Compound, Symmetry, System, Theory, Computed band gap Eg [eV], expt.
SrMg2Si2, I4/mmm, -, WC, 0.00, -
Ba4SiGeS4Se4, No. 6, uniaxially strained by +0.75% along [010], DD-RSH-CAM, 3.90, -
In2TeS4, No. 12, -, GLLB-SC, 1.82, -
La2AsTe, R-3m, -0.5% biaxial strain in the (11-20) plane, HSE06, 0.00, -
Y2ScZrP4, No. 10, -, HSE06, 0.00, -
AuBiOSe, No. 67, lattice parameters set to AuBiOS values, PBEsol, 0.00, -
Ba2SrO3, No. 71, uniaxially strained by -3% along [010], LDA, 1.72, -
CaN2Cl2, No. 12, under biaxial strain of +0.8% in the (001) plane, r²SCAN+D3(BJ), 6.10, -
GaAs, No. 136, under biaxial strain of +3.6% in the (001) plane, HSE06, 0.76, "unstrained GaAs (phase not stated): band gap = 1.42 eV (298 K, direct, intrinsic)"
CsBrF2, No. 12, -, r²SCANh, 4.68, -
SnSi7, P3m1, -2.4% uniaxial strain along [1-100], HSE06, 0.00, -
TaSiSb, No. 129, -, HSEsol, 0.00, -